Calculated properties

1. reaction Ru(CH2CHCHCH2)(PhEt)* → Ru(CH2CHCHCH2)* + PhEt* on Ru(0001) precovered with 7.5 H per nm², 1.59 nm² cell, PhEt: ethylbenzene: RPBE//rev-vdW-DF2 TS energy vs. gas-phase reactant -0.31 eV, transition-state energy relative to that on the clean surface, both referenced to the gas phase 0.01 eV
2. the reaction SiH3OCH(CH3)2* → SiH2OCH(CH3)2* + H* on Si/Ti-terminated Ti5Si3(0001): optB88-vdW//rev-vdW-DF2 (remark: the same calculation in rev-vdW-DF2 missed its lab check; the saddle has no imaginary mode on a rigid slab; the program warned about an electronic state; the barrier may be too low, as DFT didn't follow the whole path; it probably has a faster way to split; the saddle is mainly another motion than the bond's breaking) TS energy vs. gas-phase reactant -2.56 eV
3. the reaction SiH2Cl2* → SiHCl2* + H* on Si-terminated PtSi(011) (axes b < a < c) precovered with 17.7 Pt per nm², 1.58 nm² cell: rev-vdW-DF2 (remark: this method missed its lab check on clean surfaces' barriers) TS energy vs. gas-phase reactant -0.62 eV
4. reaction H2O2* → 2 OH* on Rh(111) precovered with 1.9 (EtCp) per nm², periodic surface cell of 1.57 square nanometres: RPBE//rev-vdW-DF2 (remark: any barrier to entering the layer is left out) TS energy vs. gas-phase reactant 0.08 eV
5. HBr* → Br* + H* on tetragonal WSi2(112), Si termination, Br precoverage 6.4 nm⁻², periodic surface cell of 1.24 square nanometres: rev-vdW-DF2 (remark: this method missed its lab check on clean surfaces' barriers; the layer has a lower arrangement that the search missed; the surface itself rearranges) TS energy vs. gas-phase reactant 0.24 eV, transition-state energy relative to that on the clean surface, both referenced to the gas phase 0.54 eV
6. the reaction SiH3N(CH3)2* → SiH2N(CH3)2* + H* on Ni/Si-terminated NiSi(111) precovered with 1.9 Me-amd per nm², 1.54 nm² cell, Me-amd: N,N'-dimethylacetamidinate: r2SCAN+rVV10//rev-vdW-DF2 (remark: the same calculation in rev-vdW-DF2 missed its lab check on clean surfaces' barriers; the layer rearranges into a higher form than its reference, and a lower one may exist; the search may have missed a lower arrangement of the layer) TS energy vs. gas-phase reactant -0.79 eV
7. Si2Cl6(a) → SiCl2SiCl3(a) + Cl(a) on Si-terminated t-MoSi2(112) predosed to a coverage of 4.8 I atoms/nm², periodic surface cell of 1.24 square nanometres: RPBE//rev-vdW-DF2 (remark: the barrier may be too high, as the path starts above the reactants' lowest state; the surface itself rearranges; the layer rearranges into a higher form than its reference, and a lower one may exist) TS energy vs. gas-phase reactant 3.87 eV
8. the reaction SiHCl3* → SiCl3* + H* on Si-terminated Mo3Si(110) precovered with 3.7 N(CH3)2 per nm², 1.35 nm² cell: RPBE//rev-vdW-DF2 (remark: the layer rearranges into a higher form than its reference, and a lower one may exist; the search may have missed a lower arrangement of the layer; any barrier to entering the layer is left out) TS energy vs. gas-phase reactant 1.51 eV
9. AlI3* → AlI2* + I* on NiAl(110) (Al/Ni-terminated) with 1.2 nm⁻² of preadsorbed 1,4-diisopropyl-1,4-diazabutadiene, 1.64 nm² cell, iPr-dad: 1,4-diisopropyl-1,4-diazabutadiene: r2SCAN+rVV10//rev-vdW-DF2 (remark: the same calculation in rev-vdW-DF2 missed its lab check on clean surfaces' barriers; an earlier saddle may be higher) TS energy vs. gas-phase reactant -2.48 eV
10. bond-breaking step CH3OH* → CH3O* + H* on iodine-precovered molybdenum (110), 6.2 I nm⁻², periodic surface cell of 1.12 square nanometres: r2SCAN+rVV10//rev-vdW-DF2 (remark: the same calculation in rev-vdW-DF2 missed its lab check on clean surfaces' barriers; any barrier to entering the layer is left out) TS energy vs. gas-phase reactant -0.22 eV
11. reaction Pt(CH3)2(cod)* → Pt(CH2)(CH3)(cod)* + H* on Pt(111), cod: 1,5-cyclooctadiene: RPBE//rev-vdW-DF2 (remark: it probably has a faster way to split) TS energy vs. gas-phase reactant 1.25 eV
12. reaction NiCp(NO)* → Ni(NO)* + (Cp)* on Ni-terminated δ-Ni2Si(100) (axes b < a < c) precovered with 7.6 H per nm², periodic surface cell of 1.05 square nanometres: rev-vdW-DF2 (remark: this method missed its lab check on clean surfaces' barriers; the barrier may be too high, as the path starts above the reactants' lowest state; the layer rearranges into a higher form than its reference, and a lower one may exist) TS energy vs. gas-phase reactant -0.82 eV